DFT results

PET-OMat-S+D3(BJ) (machine-learned potential) gives cubic Ca1 Te2 [Pa-3] a Voigt–Reuss–Hill shear modulus of 10.04 GPa, a Young's modulus (Voigt–Reuss–Hill average) of 27.40 GPa, a C11 of 51.31 GPa, a C12 of 24.89 GPa, a C44 of 8.35 GPa and a Poisson's ratio (Voigt–Reuss–Hill average) of 0.364. PET-OMAD-S (machine-learned potential) gives L12 LuAl3 a Voigt–Reuss–Hill shear modulus of 54.50 GPa, a Young's modulus (Voigt–Reuss–Hill average) of 127.3 GPa, a C11 of 126.8 GPa, a C12 of 32.50 GPa, a C44 of 60.03 GPa and a Poisson's ratio (Voigt–Reuss–Hill average) of 0.168. DFT-PBEsol predicts that Cu2GaScO4 [P-3m1] has a Voigt–Reuss–Hill shear modulus of 50.21 GPa, a Young's modulus (Voigt–Reuss–Hill average) of 135.8 GPa, a C11 of 215.6 GPa, a C12 of 80.57 GPa and a C13 of 109.0 GPa. Experimentally, C (cubic, Fd-3m) has a longitudinal speed of sound of 18.2 km/s. Experimentally, C (diamond, Fd-3m) has a shear modulus of 536 GPa (isotropic-solid value), a Young's modulus of 1000 GPa (298 K), a Poisson's ratio of 0.07 (indenter) and a Knoop hardness of 7000 kgf/mm², or 68.65 GPa (298 K). PET-OMat-S (machine-learned potential) predicts that ST12 carbon has a Voigt–Reuss–Hill shear modulus of 511.1 GPa, a Young's modulus (Voigt–Reuss–Hill average) of 1076 GPa, a relative energy vs. the R-3 polymorph of 74.15 meV/atom, a Poisson's ratio (Voigt–Reuss–Hill average) of 0.053, a Vickers hardness (empirical model) of 77.18 GPa and a speed of sound (longitudinal, polycrystalline) of 17.54 km/s.